With PET-OMAD-S (machine-learned potential), we obtain for the (110) surface of AlY8 (space group I4/mmm) (22.1 Å film) a surface energy per unit area of 0.9 J/m².
Calculations on the (10-10) surface of PdTe2Zr6 (space group P-62m) (6.7 Å film) with r²SCAN+SOC (remark: doubtful: it includes the strain energy of another functional's geometry) yield a surface energy per unit area of 1.3 J/m².
With r²SCAN, we obtain for the (110) surface of BaSrPdAg (space group F-43m) (8.1 Å film) a surface energy per unit area of 0.5 J/m².
With HSE06, we obtain for the (010) surface of BaAu4As2 (space group C2/m) (13.2 Å film) (remark: doubtful: it includes the strain energy of another functional's geometry) a surface energy per unit area of 0.6 J/m².
Calculations on the (10-10) surface of GaNiZr (space group P-62m) (5.9 Å film) with HSE06 (remark: doubtful: it includes the strain energy of another functional's geometry) yield a surface energy per unit area of 2.3 J/m².
Calculations on the (110) surface of AlMn2Mo (space group Fm-3m) (6.2 Å film) with r²SCAN (remark: doubtful) yield a surface energy per unit area of 2.0 J/m².
Calculations on the (11-20) surface of PtSrZn (space group P-6m2) (8.6 Å film) with HSE12s+SOC (remark: doubtful: it includes the strain energy of another functional's geometry) yield a surface energy per unit area of 0.8 J/m².
With PBEsol, we obtain for the (010) surface of AgCuNiSn (space group Ama2) (8.9 Å film) a surface energy per unit area of 1.0 J/m².
Calculations on the (001) surface of RhAsS (space group P213) (11.5 Å film) with HSE06 yield a surface energy per unit area of 1.2 J/m².
Calculations on the (11-20) surface of ScPdSi (space group P-6m2) (8.4 Å film) with r²SCAN yield a surface energy per unit area of 1.8 J/m².
Calculations on the (110) surface of C4NbTaTi2 (space group P4mm) (6.6 Å film) with HSE06 (remark: doubtful: it includes the strain energy of another functional's geometry) yield a surface energy per unit area of 1.7 J/m².
Calculations on the (100) surface of TiCu8 (space group I4/mmm) (7.7 Å film) with r²SCAN yield a surface energy per unit area of 1.7 J/m².
Calculations on the (10-11) surface of Y2Ga3Al3 (space group R-3m) (10.4 Å film) with PBEsol yield a surface energy per unit area of 1.1 J/m².
Calculations on the (110) surface of FeNi4Pt4 (space group I4/mmm) (11.1 Å film) with WC (remark: doubtful: it includes the strain energy of another functional's geometry) yield a surface energy per unit area of 2.3 J/m².
Calculations on the (010) surface of Bi2La3Te (space group Immm) (9.8 Å film) with optPBE-vdW (remark: doubtful: it includes the strain energy of another functional's geometry) yield a surface energy per unit area of 0.6 J/m².
With SevenNet-l3i5 (machine-learned potential), we obtain for the (100) surface of VCoPtPd (space group I-4m2) (9.3 Å film) a surface energy per unit area of 2.0 J/m².
With r²SCAN+D4+SOC, we obtain for the (11-20) surface of Rb2K2BeAs2 (space group R-3m) (14.2 Å film) (remark: doubtful: it includes the strain energy of another functional's geometry) a surface energy per unit area of 0.3 J/m².
With PET-OMat-S (machine-learned potential), we obtain for the (100) surface of LaFeSn3 (space group I4mm) (4.7 Å film) a surface energy per unit area of 0.7 J/m².
With LDA, we obtain for the (001) surface of PbSr2 (space group Pnma) (10.1 Å film) (remark: doubtful: it includes the strain energy of another functional's geometry) a surface energy per unit area of 0.7 J/m².
With PBEsol, we obtain for the (001) surface of BaCaPt (space group P4/nmm) (16.1 Å film) a surface energy per unit area of 0.4 J/m².
With HISS, we obtain for the (11-20) surface of Al4AsGaSb4 (space group R3m) (8.6 Å film) (remark: doubtful: it includes the strain energy of another functional's geometry) a surface energy per unit area of 0.6 J/m².
With HSE06, we obtain for the (11-20) surface of Co2NiSi5Ta (space group P3m1) (7.6 Å film) (remark: doubtful: it includes the strain energy of another functional's geometry) a surface energy per unit area of 2.1 J/m².
With LDA, we obtain for the (110) surface of Ag3Cu7 (space group P4mm) (3.9 Å film) (remark: doubtful: it includes the strain energy of another functional's geometry) a surface energy per unit area of 1.6 J/m².
Calculations on the (110) surface of HgIn6Te4 (space group P-1) (12.1 Å film) with MS-PBEl (remark: doubtful: it includes the strain energy of another functional's geometry) yield a surface energy per unit area of 0.2 J/m².